DFT results

Calculations on the reaction SiMe3(NMe2) → SiMe3* + NMe2* (dissociative adsorption) on bare (-111) surface of monoclinic ZrO2 (1.33 nm² cell) with rev-vdW-DF2//r2SCAN+rVV10 (remark: not checked against measurements) yield an E_ads before reaction (negative = bound) of -1.12 eV, an energy of the product relative to the separated reactants of -0.71 eV and a best-site reaction energy, separated reactants to product (best of the sites found) of -1.48 eV. With r2SCAN on r2SCAN+rVV10 geometries, we obtain for the reaction Ta-O + HF → Ta-F + H-O of one molecule with one Ta-O bond in Ta2O5 in the amorphous state (lowest found in a search over such bonds) (remark: the same calculation in r2SCAN+rVV10 missed its lab check on reaction energies; a learned potential made the glass; the search is unsure in glasses with a metal; the attacked bond doesn't fully break) an energy of reaction from the separated gas molecule and glass, negative when energetically favored of -1.20 eV. Calculations on gaseous AlMe2(OAc) (name: (acetato)dimethylaluminium) with PBE0-D3(BJ)//ωB97X-D3(BJ) (remark: not checked against measurements; the ion is at best metastable) yield an adiabatic electron affinity of -0.23 eV and an anion vertical detachment energy of 1.28 eV. Calculations on the elementary step SiHN(C(CH3)(NCH3))(CH3)* → SiN(C(CH3)(NCH3))(CH3)* + H* on the (0001) surface of cobalt with harmonic transition-state theory on RPBE//rev-vdW-DF2 yield a decadic logarithm of the forward rate coefficient in s⁻¹ at 200 °C of 5.4, a decadic logarithm of the forward rate coefficient in s⁻¹ at 300 °C of 6.7, a decadic logarithm of the forward rate coefficient in s⁻¹ at 400 °C of 7.6 and a log10 of the backward rate constant in site⁻¹ s⁻¹ at 300 °C and unit coverages of 0.7.